Calculated properties

GGA-PBEsol predicts that Cu4GeP10 [No. 160] has a formation energy of -0.12 eV per atom.